With detailed balance with unit sticking on rev-vdW-DF2, we obtain for atomic Cl adsorbed on Al-terminated Al3Ti(110) (remark: this method missed its lab check on binding energies) a log10 of the thermal desorption rate constant k_des in s⁻¹ at 200 °C of -24.9, a log10 of the thermal desorption rate constant k_des in s⁻¹ at 300 °C of -18.1 and a log10 of the thermal desorption rate constant k_des in s⁻¹ at 400 °C of -13.4.